Calculated properties

Compound & Space group & System & experiment & Method & Remark & Result \\
\hline
orthorhombic SrCu2GeSe4 & No. 40 & T/K = 300 & - & DFT-r2SCAN & - & frequency below which heat is carried (50%) 30 cm-1; frequency below which heat is carried (90%) 62 cm-1 \\
orthorhombic MgCuAl2 & No. 63 & - & - & DFT-r2SCAN & - & highest phonon energy 42 meV \\
Ag2CdSiS4 & I-42m & - & - & DFT-r2SCAN & - & rms displacement at 298 K (Ag, c) 0.161 Å; rms displacement at 298 K (Ag, perpendicular to c) 0.202 Å; rms displacement at 298 K (Cd, c) 0.154 Å; rms displacement at 298 K (Cd, perpendicular to c) 0.132 Å; rms displacement at 298 K (Si, c) 0.103 Å; rms displacement at 298 K (Si, perpendicular to c) 0.098 Å \\
rhombohedral NiMnF6 & No. 148 & T/K = 300 & - & r2SCAN+U & - & frequency below which heat is carried in 100 nm grains (50%) 82 cm-1; frequency below which heat is carried in 100 nm grains (90%) 199 cm-1 \\
rock-salt ZnO & Fm-3m & - & ZnO (P63mc): static permittivity 8.84 (300 K, for longitudinal acoustic mode) & DFT-r2SCAN & - & static dielectric constant 24.4 \\
triclinic CaBi2B4O10 & No. 2 & holes & - & r2SCAN + SOC & - & highest power factor over relaxation time (300 K) 10 ×10¹⁰ W/(m K² s); highest power factor over relaxation time (600 K) 9.2 ×10¹⁰ W/(m K² s); highest power factor over relaxation time (900 K) 8.5 ×10¹⁰ W/(m K² s) \\
cubic Laves phase TiCr2 & - & - & - & DFT-r2SCAN & - & rms displacement along one axis at 0 K (Ti) 0.040 Å; rms displacement along one axis at 0 K (Cr) 0.038 Å \\
tetragonal ordered In2.5Ga0.5S4 & No. 82 & - & - & DFT-r2SCAN & - & mean phonon frequency (In) 102 cm-1; mean phonon frequency (Ga) 162 cm-1; mean phonon frequency (S) 205 cm-1 \\
Cu2MgCr4S8 & R-3m & - & - & DFT-r2SCAN & - & mean phonon frequency 238 cm-1; Debye temperature of the mean phonon frequency 456 K; widest phonon gap 0 cm-1; zero point energy 44.2 meV/atom; isochoric specific heat at 298 K 0.538 J/(g K) \\
MgHgSi2As4 & I-4 & - & - & DFT-r2SCAN & signs depend on the cell's orientation & piezoelectric strain coefficient (d14) 3.4 pC/N; piezoelectric strain coefficient (d15) 0.6 pC/N; piezoelectric strain coefficient (d31) 1.4 pC/N; piezoelectric strain coefficient (d36) -2.5 pC/N \\
YCuS2 & Pnma & - & - & DFT-r2SCAN & - & rms displacement at 298 K (S, a) 0.095 Å; rms displacement at 298 K (S, b) 0.093 Å; rms displacement at 298 K (S, c) 0.094 Å \\
orthorhombic Ba2LaSnS5 & No. 36 & holes & - & r2SCAN + SOC & The undoped crystal's own electrons and holes change the coefficient by 10 μV/K or more up to 10²¹ per cm³ at 300 K, up to 10²¹ at 600 K and up to 10²¹ at 900 K, and the second set's often at heavier doping and lower temperature too. Those values, of which some even have their sign reversed, hang on the overlap, and on giving electrons and holes the same relaxation time. r2SCAN can close a real gap. HSE06 gives these bands no gap & highest power factor over relaxation time (300 K) 0.057 ×10¹⁰ W/(m K² s); highest power factor over relaxation time (600 K) 0.12 ×10¹⁰ W/(m K² s); highest power factor over relaxation time (900 K) 0.27 ×10¹⁰ W/(m K² s) \\
monoclinic SrTiGeO5 & No. 14 & electrons as charge carriers & - & HSE06 + SOC & - & Seebeck coefficient at 600 K (doping 1e+18 per cm³) -672 μV/K; Seebeck coefficient at 600 K (doping 1e+19 per cm³) -474 μV/K; Seebeck coefficient at 600 K (doping 1e+20 per cm³) -284 μV/K; Seebeck coefficient at 600 K (doping 1e+21 per cm³) -130 μV/K \\
monoclinic LaAlTe2 & No. 6 & - & - & r2SCAN+rVV10 and r2SCAN & signs depend on the cell's orientation & piezoelectric stress coefficient (e11) 0.60 C/m²; piezoelectric stress coefficient (e12) -0.28 C/m²; piezoelectric stress coefficient (e13) 0.02 C/m²; piezoelectric stress coefficient (e15) 0.00 C/m²; piezoelectric stress coefficient (e24) -0.49 C/m²; piezoelectric stress coefficient (e26) -0.18 C/m² \\
monoclinic AgBiO2 & No. 11 & holes & - & HSE06 + SOC & - & Seebeck coefficient at 900 K (doping 1e+18 per cm³) 797 μV/K; Seebeck coefficient at 900 K (doping 1e+19 per cm³) 599 μV/K; Seebeck coefficient at 900 K (doping 1e+20 per cm³) 401 μV/K; Seebeck coefficient at 900 K (doping 1e+21 per cm³) 208 μV/K \\
CuIn5Te8 & P-42m & - & - & r2SCAN+rVV10 and r2SCAN & - & strongest infrared line 171 cm-1; strongest infrared line's intensity 593 km/mol; total infrared intensity 1795 km/mol; highest polar longitudinal frequency 191 cm-1 \\
tetragonal EuNi2Si2 & No. 139 & - & - & DFT-PBEsol & - & plasma energy (carriers by spin, each) 2.8 eV; states at Fermi level (carriers by spin, each) 0.49 per eV per atom; electron phonon coupling lambda (carriers by spin, each) 0.28; transport electron phonon coupling (carriers by spin, each) 0.32 \\
tetragonal AgGaGeO4 & No. 82 & - & - & DFT-r2SCAN & - & elastic constant (C11) 111 GPa; elastic constant (C12) 60.5 GPa; elastic constant (C13) 65.9 GPa; elastic constant (C33) 82.9 GPa; elastic constant (C44) 25.0 GPa; elastic constant (C66) 26.4 GPa \\
monoclinic TiNb2O7 & No. 8 & electrons as charge carriers & - & r2SCAN + SOC & - & Seebeck coefficient at 600 K (doping 1e+18 per cm³) -614 μV/K; Seebeck coefficient at 600 K (doping 1e+19 per cm³) -416 μV/K; Seebeck coefficient at 600 K (doping 1e+20 per cm³) -220 μV/K; Seebeck coefficient at 600 K (doping 1e+21 per cm³) -49 μV/K \\
trigonal Ca2NiMnO6 & No. 149 & - & - & r2SCAN+U and HSE06 & - & elastic constant (C11) 173 GPa; elastic constant (C12) 86.2 GPa; elastic constant (C13) 62.1 GPa; elastic constant (C33) 323 GPa; elastic constant (C44) 56.3 GPa; elastic constant (C15) 1.0 GPa \\
orthorhombic MgMoO4 & No. 63 & T/K = 300 & - & DFT-r2SCAN & - & frequency below which heat is carried in 100 nm grains (50%) 100 cm-1; frequency below which heat is carried in 100 nm grains (90%) 280 cm-1 \\
hexagonal SrCu & No. 194 & - & - & r2SCAN+rVV10 & - & mean on site force constant (Sr) 48 N/m; mean on site force constant (Cu) 66 N/m \\
CuPdP2O7 & C2/c & - & - & DFT-r2SCAN & - & nearest neighbours (P–O) 1.50 Å; nearest neighbours (Cu–O) 1.89 Å; nearest neighbours (Pd–O) 2.01 Å \\
orthorhombic Bi2OS2 & No. 36 & - & - & HSE06 + SOC & - & undoped conductivity over relaxation time (a, 900 K) 0.0018 ×10¹⁸ per Ω m s; undoped conductivity over relaxation time (b, 900 K) 0.0022 ×10¹⁸ per Ω m s; undoped conductivity over relaxation time (c, 900 K) 0.0012 ×10¹⁸ per Ω m s \\